clean Mo(110) surface, C atom (in C2H5Zn; bonded to 3 H and C) of the adsorbed product of the step ZnEt2 → ZnEt* + Et*, coverage 0.89 × 10¹⁴ cm⁻²
functional: r2SCAN ΔSCF on r2SCAN+rVV10 geometries
remark: not checked against measurements; the product may have lower forms
initial-state part of the C 1s shift (relative to C bonded to 3 H and C in gaseous ZnEt2, after adding the adsorbate-free surface's work function): 0.51 eV

gas-phase reaction TaF4(OiPr) → TaF4 + OiPr
functional: r2SCAN-D4//PBE0-D3(BJ)
remark: not checked against measurements
bond dissociation enthalpy (BDE) at 298 K: 439.3 kJ mol⁻¹